Computed values

PBEsol + Landauer transport run on (20-23)[1-210] symmetric tilt GB in hcp Zr (remark: the same calculation in r2SCAN missed its lab check) finished: RA = 2.50 fΩ m², mean electron reflection probability = 58.6 %, ballistic Landauer conductance per unit area = 0.2342 ×10¹⁵ S/m²
DFT (PBEsol) run on the Si adatom on Ni/Si-terminated L12 Ni3Si(111), ideal cut (remark: the same calculation in r2SCAN missed its lab check on pure metals' adatoms) finished: migration energy E_m = 0.60 eV, Q (E_f + E_m) for the stoichiometric crystal at 300 °C = 1.69 eV
DFT (r2SCAN) run on bixbyite In2O3, S on the O site, spin magnetic moments of 0 and 1 μB in charge states +2 and +1, respectively (remark: one charge is never the lowest (negative U)) finished: mass-weighted lattice relaxation ΔQ between the +2 and +1 charge states = 5.37 amu^½ Å, largest single-atom relaxation between charge states +2 and +1 = 0.47 Å
binary-encounter-Bethe (BEB) theory on Hartree-Fock orbitals with an ωB97M-V threshold run on gaseous Zn(OiPr)2, name: diisopropoxozinc (remark: not checked against measurements) finished: total EI cross section (70 eV) = 20.9 Å², total EI cross section (100 eV) = 20.9 Å², total EI cross section (200 eV) = 17.4 Å², total EI cross section (500 eV) = 10.8 Å², total EI cross section (1000 eV) = 6.69 Å²